Computed values

Formula	Space group	Functional	Lowest zone-center optical phonon frequency (negative if imaginary) [1/cm]
MnRuZn4	P4/mmm	PBEsol	94.04